With PET-OMat-S (machine-learned potential), we obtain for monoclinic BaCuBiTe3 (barium copper bismuth telluride) (#11) a bulk elastic modulus of 28 GPa.
Calculations on rhombohedral SrYB2O6 (#148) with MACE-MPA-0 (machine-learned potential) yield a bulk elastic modulus of 76 GPa.
Calculations on monoclinic RbGeH3 (#11) with HISS yield a bulk elastic modulus of 11 GPa.
Calculations on orthorhombic RbNa2P (rubidium sodium phosphide) (#59) with PET-OMAD-S (machine-learned potential) yield a bulk elastic modulus of 16 GPa.
Calculations on triclinic InS3 (indium sulfide) (#1) with HSE06+D3(BJ) yield a bulk elastic modulus of 23 GPa.
Calculations on tetragonal CdYSn2 intermetallic (#123) with PBEsol yield a bulk elastic modulus of 67 GPa.
Calculations on tetragonal Rb2SeO2F4 (#139) with HSE06 yield a bulk elastic modulus of 17 GPa.
Calculations on orthorhombic ZrNbMo intermetallic (#74) with PBEsol yield a bulk elastic modulus of 175 GPa.
Calculations on rhombohedral Lu2Al2GaN5 (lutetium aluminum gallium nitride) (#166) with PBEsol yield a bulk elastic modulus of 214 GPa.
Calculations on hexagonal TaRhNi intermetallic (#194) with PBEsol yield a bulk elastic modulus of 264 GPa.
Calculations on Zr3NbGa2N2 (P3m1) with SevenNet-0 (machine-learned potential) yield a bulk elastic modulus of 149 GPa.
Calculations on orthorhombic BaCd2F6 (barium cadmium fluoride) (#71) with PET-MAD-S 1.6 (machine-learned potential) yield a bulk elastic modulus of 85 GPa.
Calculations on cubic BaLa3Pd intermetallic (#221) with PBEsol yield a bulk elastic modulus of 34 GPa.
Calculations on Ti6InGa (P-6m2) with PBEsol yield a bulk elastic modulus of 123 GPa.
With SevenNet-0 (machine-learned potential), we obtain for hexagonal Sc4B2SbTe (#187) a bulk elastic modulus of 70 GPa.
Calculations on Y2Hf3TiIr4 (C222) with PET-OMat-S (machine-learned potential) yield a bulk elastic modulus of 136 GPa.
With MACE-MPA-0 (machine-learned potential), we obtain for tetragonal Mg2Hg2ZnS5 (magnesium mercury zinc sulfide) (#119) a bulk elastic modulus of 55 GPa.
With PBEsol, we obtain for tetragonal AgPdCuSn intermetallic (#119) a bulk elastic modulus of 137 GPa.
With PET-OMAD-S (machine-learned potential), we obtain for Sc2TiGeO7 (Cm) a bulk elastic modulus of 140 GPa.
With PBEsol, we obtain for tetragonal V3Si2 (vanadium silicide) (#127) a bulk elastic modulus of 200 GPa.
Calculations on Sr3Ca3CoCu2Al3 (Cm) with SevenNet-0 (machine-learned potential) yield a bulk elastic modulus of 21 GPa.
Calculations on HfVB4 (Pmma) (2 + 2 superlattice) with PET-OMat-S (machine-learned potential) yield a bulk elastic modulus of 260 GPa.
With PET-MAD-S 1.6 (machine-learned potential), we obtain for rhombohedral Cd3HgZn3Se7 (cadmium mercury zinc selenide) (#160) a bulk elastic modulus of 52 GPa.
Calculations on monoclinic Li2WOF5 (#8) with PET-OMat-S (machine-learned potential) yield a bulk elastic modulus of 57 GPa.